Calculated properties

Crystal & Space group & Case & Theory & Remark & Result \\
\hline
α-Al2O3 & R-3c & Na on Al's site, net spin 2 μB at charge +2 and 3 μB at charge +1, in a metastable form at charge +1 & r2SCAN & the spin is unsure; one charge would lose its carrier to a band; this method missed its lab check & charge-state transition level (+2/+1) referenced to the VBM -0.88 eV; charge-state transition level (+2/+1) under the CBM 8.03 eV \\
ferroelectric LiNbO3 & R3c & K_Li & DD-RSH-CAM & a less sure level; the carriers may be the host's own; a charge may not be stable & charge-state transition level (+4/0) referenced to the VBM 2.09 eV; charge-state transition level (+4/0) under the CBM 4.10 eV \\